DFT results

| Compound | Symmetry | Method | Result |
|---|---|---|---|
| Sr2Ag2Sn | C2/c | r2SCAN | worst-axis resistivity scaling figure of merit ρ_0 × λ 129 ×10⁻¹⁶ Ω m² |
| LiAc2PtO6 | P21/c | r2SCAN | worst-axis resistivity scaling figure of merit ρ_0 × λ 52.2 ×10⁻¹⁶ Ω m²; transport spin polarization -100 % |
| CaNiRh2Ga4 | R-3m | r2SCAN | worst-axis resistivity scaling figure of merit ρ_0 × λ 42.6 ×10⁻¹⁶ Ω m² |
| TiV2Cu | P4mm | r2SCAN | worst-axis resistivity scaling figure of merit ρ_0 × λ 20.1 ×10⁻¹⁶ Ω m² |
| Ba2Pd5In3 | Ibam | r2SCAN | worst-axis resistivity scaling figure of merit ρ_0 × λ 33.9 ×10⁻¹⁶ Ω m² |
| ZrNiAl-type LaPtSn | - | r2SCAN | worst-axis resistivity scaling figure of merit ρ_0 × λ 73.5 ×10⁻¹⁶ Ω m² |
| Zr5Mn4Pd | P4/mmm | r2SCAN | worst-axis resistivity scaling figure of merit ρ_0 × λ 62.9 ×10⁻¹⁶ Ω m² |
| YInGa2 | P4/mmm | r2SCAN | worst-axis resistivity scaling figure of merit ρ_0 × λ 14.2 ×10⁻¹⁶ Ω m² |
| Hf3Zr3AlSb2 | P-62m | r2SCAN | worst-axis resistivity scaling figure of merit ρ_0 × λ 86.7 ×10⁻¹⁶ Ω m² |
| Ba2CuGa5 | Cmcm | r2SCAN | worst-axis resistivity scaling figure of merit ρ_0 × λ 65.5 ×10⁻¹⁶ Ω m² |
| BaNiAs2 | Fmm2 | r2SCAN | worst-axis resistivity scaling figure of merit ρ_0 × λ 180 ×10⁻¹⁶ Ω m² |
| Na3CeV2Se6 | C2/m | r2SCAN | worst-axis resistivity scaling figure of merit ρ_0 × λ 386 ×10⁻¹⁶ Ω m²; transport spin polarization 100 % |
| Ca2NiCuSn4 | Amm2 | r2SCAN | worst-axis resistivity scaling figure of merit ρ_0 × λ 31.0 ×10⁻¹⁶ Ω m² |
| Hf3Ir2Zn | P4/mmm | r2SCAN | worst-axis resistivity scaling figure of merit ρ_0 × λ 26.5 ×10⁻¹⁶ Ω m² |
| Ba8IrPt2In | P2/m | r2SCAN | worst-axis resistivity scaling figure of merit ρ_0 × λ 76.8 ×10⁻¹⁶ Ω m²; transport spin polarization -6 % |
| Ca3MnAl3Si2 | P-62m | r2SCAN | worst-axis resistivity scaling figure of merit ρ_0 × λ 37.2 ×10⁻¹⁶ Ω m²; transport spin polarization -12 % |
| Pd2TaIn | P4/mmm | r2SCAN | worst-axis resistivity scaling figure of merit ρ_0 × λ 11.1 ×10⁻¹⁶ Ω m² |
| Hf3Fe2Pd2As4 | Pm | r2SCAN | worst-axis resistivity scaling figure of merit ρ_0 × λ 184 ×10⁻¹⁶ Ω m²; transport spin polarization -27 % |
| Sr2Ir3AgSn4 | P-4m2 | r2SCAN | worst-axis resistivity scaling figure of merit ρ_0 × λ 34.5 ×10⁻¹⁶ Ω m² |
| CaAgIn | P-62m | r2SCAN | worst-axis resistivity scaling figure of merit ρ_0 × λ 18.6 ×10⁻¹⁶ Ω m² |
| LaCo2PN | Cmcm | r2SCAN | worst-axis resistivity scaling figure of merit ρ_0 × λ 33.5 ×10⁻¹⁶ Ω m² |
| V2Ru3In | P4/mmm | r2SCAN | worst-axis resistivity scaling figure of merit ρ_0 × λ 48.6 ×10⁻¹⁶ Ω m²; transport spin polarization 27 % |
| EuPtGe3 | I4mm | r2SCAN | worst-axis resistivity scaling figure of merit ρ_0 × λ 33.0 ×10⁻¹⁶ Ω m² |
| LaRu2Ga2C | P4/mmm | r2SCAN | worst-axis resistivity scaling figure of merit ρ_0 × λ 14.5 ×10⁻¹⁶ Ω m² |
| Nb8Ir | I4/mmm | r2SCAN | worst-axis resistivity scaling figure of merit ρ_0 × λ 11.0 ×10⁻¹⁶ Ω m² |
| ScNi6Si4 | P-6m2 | r2SCAN | worst-axis resistivity scaling figure of merit ρ_0 × λ 23.0 ×10⁻¹⁶ Ω m² |
| Sc5Pt2 | Ibam | r2SCAN | worst-axis resistivity scaling figure of merit ρ_0 × λ 32.2 ×10⁻¹⁶ Ω m² |
| U2OsAl3 | P63/mmc | r2SCAN | worst-axis resistivity scaling figure of merit ρ_0 × λ 28.9 ×10⁻¹⁶ Ω m²; transport spin polarization -39 % |
| CaIrGe2 | Cmcm | r2SCAN | worst-axis resistivity scaling figure of merit ρ_0 × λ 25.0 ×10⁻¹⁶ Ω m² |
| Ni2Pt7 | P-31m | r2SCAN | worst-axis resistivity scaling figure of merit ρ_0 × λ 16.1 ×10⁻¹⁶ Ω m² |
| HfZrNbAu | P4mm | r2SCAN | worst-axis resistivity scaling figure of merit ρ_0 × λ 11.7 ×10⁻¹⁶ Ω m² |
| Ti2NiGa3 | Pmm2 | r2SCAN | worst-axis resistivity scaling figure of merit ρ_0 × λ 52.4 ×10⁻¹⁶ Ω m² |